Q: What does r2SCAN+rVV10 give for Rh2Si [Pnma]?
A: The modulus of rigidity (G) is 86 GPa and the Young's modulus is 233 GPa.

Task: estimate the r²SCAN result for NbScGe [I4/mmm, no. 139].
Answer: modulus of rigidity (G) 39 GPa and Young's modulus 105 GPa

Q: What does GGA-PBEsol give for IrNbGe [Pnma, no. 62]?
A: The modulus of rigidity (G) is 103 GPa and the Young's modulus is 271 GPa.

Q: What does r2SCAN+rVV10 give for OsTaTe$_{4}$ [Pmn2$_{1}$, no. 31]?
A: The modulus of rigidity (G) is 22 GPa and the Young's modulus is 56 GPa.

Q: What does r2SCAN+rVV10 give for AlEr$_{5}$ [C2/m, no. 12]?
A: The modulus of rigidity (G) is 32 GPa and the Young's modulus is 78 GPa.

Task: estimate the r²SCAN result for YZr3N4 [Pm-3m].
Answer: modulus of rigidity (G) 160 GPa and Young's modulus 393 GPa

Task: estimate the r2SCAN+rVV10 result for Mo$_{2}$Nb$_{3}$ [I4/mmm, no. 139].
Answer: modulus of rigidity (G) 67 GPa and Young's modulus 182 GPa

Task: estimate the r2SCAN+rVV10 result for BeHg$_{4}$Se$_{5}$ [I-4, no. 82].
Answer: modulus of rigidity (G) 18 GPa and Young's modulus 48 GPa

Q: What does r²SCAN give for Ce2ZnSb4 [P-4m2]?
A: The modulus of rigidity (G) is 33 GPa and the Young's modulus is 83 GPa.

Q: What does r2SCAN+rVV10 give for SiSe$_{2}$ [P2$_{1}$/c, no. 14]?
A: The modulus of rigidity (G) is 11 GPa and the Young's modulus is 27 GPa.

Q: What does r2SCAN+U give for MnVO4 [Pnma]?
A: The modulus of rigidity (G) is 39 GPa and the Young's modulus is 101 GPa.

Q: What does r²SCAN give for Ba2Zr3S8 [C2/m]?
A: The modulus of rigidity (G) is 16 GPa and the Young's modulus is 44 GPa.